DFT results

tetragonal PrSF(001)/tetragonal CuInSe₂(110) junction by r²SCAN+rVV10 → separation work 0.676 J/m^2, d_min (film–substrate) 2.27 Å, interface dipole potential step ΔV -0.259 eV
W(110)/1L PdSe₂ by r²SCAN+rVV10 with HSE06 band edges (remark: the sheet didn't stay whole; this method failed a lab check: a barrier's change between two contacts, against spectra) → electron Schottky barrier 1.17 eV, hole Schottky barrier 1.07 eV
AlSb/In0.875Ga0.125As on InP0.75Sb0.25(001) by HSE06 with spin–orbit coupling → ΔE_c (In₀.₈₇₅Ga₀.₁₂₅As relative to AlSb) -1.29 eV, ΔE_v (AlSb relative to In₀.₈₇₅Ga₀.₁₂₅As) 0.259 eV, calculated band gap of AlSb 1.35 eV, calculated band gap of In₀.₈₇₅Ga₀.₁₂₅As 0.320 eV
Pt(001) on a Sr-terminated SrZrO₃(010) substrate by r²SCAN+rVV10 with HSE06 band edges → electron Schottky barrier 2.40 eV
hexagonal InN(0001)B/cubic BeSe(111)A junction by r²SCAN+rVV10 → d_min (film–substrate) 1.68 Å
tetragonal BaTiO₃(100)/tetragonal ThOSe(001) junction by r²SCAN+rVV10 → separation work 0.690 J/m^2, d_min (film–substrate) 2.77 Å, interface dipole potential step ΔV 0.860 eV
cubic Rb₂Te(111)/cubic Si(111) junction by r²SCAN+rVV10 → d_min (film–substrate) 2.58 Å
monolayer ZrSe₃ stacked on monolayer ZrNCl by HSE06 with r²SCAN's spin-orbit shift → calculated band gap of ZrNCl 2.88 eV, calculated band gap of ZrSe₃ 1.22 eV
hexagonal MoS₂(0001)/monoclinic Y₂Si₂O₇(110) heterostructure by r²SCAN+rVV10 with HSE06 band edges → ΔE_v (MoS₂ relative to Y₂Si₂O₇) 2.01 eV, ΔE_c (MoS₂ relative to Y₂Si₂O₇) -3.16 eV
tetragonal Ga₂Te₅(121)/cubic InP(100) heterostructure by r²SCAN+rVV10 with HSE06 band edges → ΔE_v (Ga₂Te₅ relative to InP) -0.327 eV, ΔE_c (Ga₂Te₅ relative to InP) -0.214 eV
Fd-3m Si(110) on I4/mmm OsAl2(101) by r²SCAN+rVV10 → separation work 2.98 J/m^2, d_min (film–substrate) 2.32 Å, interface dipole potential step ΔV 0.649 eV
chalcopyrite MgSnAs2 (I-42d) by r2SCAN → D_calc 4.40 g cm⁻³, energy above the lowest-energy combination of other phases -40 meV atom⁻¹, cohesive energy per atom 3.09 eV/atom
Fm-3m Xe(100) on I-42d CuPN2(101) by r²SCAN+rVV10 with HSE06 band edges → ΔE_v (Xe relative to CuPN₂) -2.66 eV, ΔE_c (Xe relative to CuPN₂) 1.02 eV
TiN(001) on a LiTaO₃(11−20) substrate by r²SCAN+rVV10 → interface spacing 1.91 Å
P63/mmc Ti(10-10) on R-3m PtCoO2(01-12) by r²SCAN+rVV10 → separation work 4.76 J/m^2, d_min (film–substrate) 1.97 Å, ΔΦ (Ti relative to PtCoO₂) -1.07 eV
rock-salt NiO(100)/rhombohedral CuFeO₂(01-12) heterostructure by r²SCAN+rVV10 with HSE06 band edges → ΔE_v (NiO relative to CuFeO₂) -1.09 eV, ΔE_c (NiO relative to CuFeO₂) 1.83 eV